Calculated properties

According to r2SCAN meta-GGA, the (10-1) surface plane of palladium silver germanide (Pd6Ag3Ge) (P2_1/m) has a surface energy σ of 1.34 J m⁻².
According to r2SCAN meta-GGA, a (11-20)-oriented intermetallic TmMgGa surface (P-62m) has a surface energy σ of 1.30 J m⁻².